DFT results

InGa2AlAs4 in P-4m2
functional: M06-HF
calculated band gap: 5.61 eV

AgAu5Sn2 in I4/mmm
functional: PET-MAD-S 1.6 (machine-learned potential)
mean atomic volume: 19.2 Å³ per atom

SnZnMn in No. 129, constrained to the MnZnGe lattice
functional: PBEsol+DMFT
largest lasting magnetic moment of any d shell in the paramagnetic regime: 2.450 μB
largest unscreened (instantaneous) d-shell local moment: 2.885 μB

CsCl-type CoSi in No. 221, under biaxial strain of -0.75% in the (001) plane
functional: PET-OMat-S (machine-learned potential)
lowest zone-center optical phonon frequency (negative if imaginary): 262.6 1/cm

LaCsS2 in No. 160
functional: r²SCAN
lattice parameter a: 4.319 Å
lattice parameter c: 24.49 Å
D_calc: 4.230 g/cm^3
mean NN distance: 3.075 Å
average distance from S to its 3 nearest neighbors: 2.926 Å

Zn3MgSe3Te in No. 8
functional: HSE
formation energy: -0.91 eV per atom

Tl3H2F in No. 139
functional: vdW-DF
calculated smallest valence-to-conduction band gap at the same k-point: 1.307 eV

Na4Be4AsP3 in I4mm, at 9 GPa
functional: GW (G₀W₀@r2SCAN)
calculated band gap: 2.52 eV